According to DFT (PBE), Heusler Ni2MnSn [Fm-3m, no. 225] has a lowest ω_opt(Γ) (< 0 if imaginary) of 130.9 1/cm.
According to rigid-ion Morse (force field), SrCaTiSnO6 [Pmm2] (remark: doubtful) has a lowest ω_opt(Γ) (< 0 if imaginary) of -128.7 1/cm.
At the DFT-LDA level, Al2PSb [P3m1, no. 156] shows a lowest ω_opt(Γ) (< 0 if imaginary) of 68.96 1/cm.
At the r2SCAN meta-GGA level, GeSi2 [P-3m1, no. 164] ((0001) biaxial strain, ε = +2%) shows a lowest ω_opt(Γ) (< 0 if imaginary) of 78.08 1/cm.
According to PET-MAD-S 1.6 (machine-learned potential), CsAgF2 [R-3m] has a lowest ω_opt(Γ) (< 0 if imaginary) of 65.55 1/cm.
According to PET-OMat-S (machine-learned potential), PtIr2NiSi4 [Pm, no. 6] has a lowest ω_opt(Γ) (< 0 if imaginary) of 82.15 1/cm.
At the PET-MAD-S 1.6 (machine-learned potential) level, RuPdZnPb [P4mm, no. 99] ((001) biaxial strain, ε = +0.8%) shows a lowest ω_opt(Γ) (< 0 if imaginary) of 77.28 1/cm.
At the PBE+D2 level, antifluorite Rb2Te [Fm-3m] shows a lowest ω_opt(Γ) (< 0 if imaginary) of 80.77 1/cm, a relative permittivity ε_r (electronic contribution, averaged over directions) of 3.475, a direction-averaged n(0) of 1.864 and a birefringence (n_e − n_o) of 0.000.
According to PET-OMAD-S (machine-learned potential), orthorhombic Ca2Si [Pnma] (+3.6% shear strain between [100] and [010]) has a lowest ω_opt(Γ) (< 0 if imaginary) of 94.50 1/cm.
According to PET-OMat-S (machine-learned potential), SrB6 [Pm-3m, no. 221] has a lowest ω_opt(Γ) (< 0 if imaginary) of 169.9 1/cm.
According to DFT (PBEsol), MgTe [P6_3mc, no. 186] (+3% [11-20] uniaxial strain, lateral dimensions fixed) has a lowest ω_opt(Γ) (< 0 if imaginary) of 29.52 1/cm and a relative permittivity ε_r (electronic contribution, averaged over directions) of 5.588.
At the DFT (PBE) level, Ga2Al3P5 [I-4m2, no. 119] (under an applied pressure of 3 GPa) shows a lowest ω_opt(Γ) (< 0 if imaginary) of 82.45 1/cm, a relative permittivity ε_r (electronic contribution, averaged over directions) of 8.943 and a direction-averaged n(0) of 2.990.